gas-phase dissociative electron attachment e⁻ + HfCl2(NMe2) → HfCl2 + NMe2⁻ by B2GP-PLYP-D3(BJ)//ωB97X-D3(BJ) (remark: not checked against measurements; spin-contaminated) -> thermodynamic threshold energy at 0 K 3.75 eV
NiAl(110) slab with Al/Ni termination carrying adsorbed Al(CH3CH(CH2)CH3)2 by r²SCAN+rVV10//rev-vdW-DF2 (remark: the same calculation in rev-vdW-DF2 missed its lab check) -> formation energy referenced to solid Al and gas-phase CH4 and H2 4.22 eV
gas-phase reaction Fe(dmae)2 → Fe(dmae) + dmae, dmae: 2-dimethylaminoethoxo by r²SCAN-D4//PBE0-D3(BJ) (remark: not checked against measurements; the functionals disagree widely; a ground state's spin is unsure) -> bond-breaking enthalpy at 298 K 422.1 kJ/mol
the gas-phase dissociative ionization e⁻ + La(tBu)Cl2 → La(tBu)Cl⁺ (rearranged) + Cl + 2 e⁻ by PBE0-D3(BJ)//ωB97X-D3(BJ) (remark: not checked against measurements) -> thermodynamic threshold energy at 0 K 10.37 eV
CSL Σ=3 asymmetric tilt boundary in fcc Ir, with (771) of one grain facing (113) of the other and a common [1-10] tilt axis by LAK + Landauer transport (remark: the same calculation in r2SCAN missed its lab check) -> RA product 0.327 fΩ m², mean reflection coefficient for electrons arriving from the (771) grain 39.0 %, mean reflection coefficient for electrons arriving from the (113) grain 39.8 %, Landauer conductance per unit cross-sectional area 1.204 ×10¹⁵ S/m²
dissociative attachment of a free electron to GaH2Cl (gas phase, products GaHCl⁻ and H) by PBE0-D3(BJ)//ωB97X-D3(BJ) (remark: not checked against measurements) -> thermodynamic threshold energy at 0 K 1.29 eV
gas-phase reaction MoO2Br2 + Si(CH3)(OSiH3)3 → MoO2(CH3)Br + SiBr(OSiH3)3, second reactant: a molecular model of a methyl; surface modeled: a low-k organosilicate by PBE0-D3(BJ)//ωB97X-D3(BJ) (remark: not checked against measurements) -> heat of reaction ΔH at 298 K 43.4 kJ/mol
amorphous oxide of In and Ga in the atomic ratio 2:1, In atom (bonded to 6 O at 2.08 to 2.35 Å) (the lower in coupling of 2 such), defect-free, melt-quenched sample 2 by r2SCAN (remark: such values missed their lab check, which had only other elements; a learned potential made the glass) -> C_Q(¹¹⁵In) 196 MHz, η_Q 0.85